Computed values

At the optB88-vdW//rev-vdW-DF2 level, C2(ads) → 2 C(ads) on Cu(111) (remark: the same calculation in rev-vdW-DF2 missed its lab check; only an estimate, as no saddle converged; the top lies below the separated reactants or products) shows an intrinsic activation energy of the surface step, from the adsorbed reactant of 2.81 eV.
At the RPBE//rev-vdW-DF2 level, the reaction AlHI2* → AlI2* + H* on Al-terminated Al3Ta(110) (remark: the top lies below the separated reactants or products) shows an intrinsic activation energy of the surface step, from the adsorbed reactant of 0.55 eV and a transition-state energy referenced to the vapour-phase reactant of -1.17 eV.